HgHBr (space group P1) by PET-OMAD-S+D3(BJ) (machine-learned potential) => volume 23 A^3/atom